DFT results

Formula & Space group & Theory & Result \\
\hline
LaSeCl & #62 & r²SCAN+rVV10 shifted to the HSE06 gap & calculated onset above band gap 0.81 eV; onset of direct absorption at 10 per μm 3.45 eV; direct absorption at 589 nm 0.00 per μm; efficiency of an ideal solar cell 0.5 μm thick by direct absorption 6.3 % \\
HgRuF$_{5}$ & #15 & r²SCAN+rVV10 & electron mass (at 17° from a) 1.3 m_e; electron mass (along b) 1.7 m_e; electron mass (at 17° from the normal to the ab plane) 2.4 m_e \\
Ca$_{2}$Au$_{15}$Bi$_{2}$ & #166 & r2SCAN & plasma frequency 4.07 eV; rms Fermi velocity 6.26 ×10⁵ m/s; resistivity times mean free path 20.2 ×10⁻¹⁶ Ω m²; lowest plasma frequency 3.45 eV; highest plasma frequency 5.09 eV; resistivity times mean free path along best axis 13.9 ×10⁻¹⁶ Ω m² \\
Sr$_{6}$Bi$_{2}$AsN & #14 & r²SCAN+rVV10 & electron mass (along b) 0.12 m_e; electron mass (at 8° from the normal to the ab plane) 0.13 m_e; electron mass (at 8° from a) 0.15 m_e \\
V$_{2}$Te$_{2}$O$_{7}$F$_{2}$ & #2 & r²SCAN+U+rVV10 & mean Bader basin volume (V) 7.3 Å³; mean Bader basin volume (Te) 16.0 Å³; mean Bader basin volume (O) 13.5 Å³; mean Bader basin volume (F) 12.0 Å³ \\
AgMn$_{2}$SnCl$_{8}$ & #10 & HSE06 & calculated least direct gap 1.48 eV \\
CsErVBr$_{6}$ & #149 & r²SCAN+U+rVV10 shifted to the HSE06 gap & refractive index at 589 nm (across c) 1.77; refractive index at 589 nm (along c) 1.75 \\
LaPdZn$_{11}$ & #12 & r2SCAN & states at the Fermi level per eV per atom of its element (La 5d) 0.98; states at the Fermi level per eV per atom of its element (La 4f) 0.084; states at the Fermi level per eV per atom of its element (Pd 4d) 0.23; states at the Fermi level per eV per atom of its element (Zn 3d) 0.008 \\
MoNi$_{6}$Ga & #123 & r2SCAN & elastic constant (C11) 320 GPa; elastic constant (C12) 181 GPa; elastic constant (C13) 182 GPa; elastic constant (C33) 306 GPa; elastic constant (C44) 125 GPa; elastic constant (C66) 128 GPa \\
ZnAuO$_{2}$ & #166 & r2SCAN & nearest neighbours (Au–O) 1.98 Å; nearest neighbours (Zn–O) 2.05 Å \\
CaLa$_{3}$Sb$_{4}$ & #221 & r²SCAN+rVV10 & bulk modulus 52 GPa \\
Nb$_{3}$NiN & #63 & r2SCAN & quadrupole coupling size (N) 0.428 MHz; highest NQR line (N) 0.406 MHz \\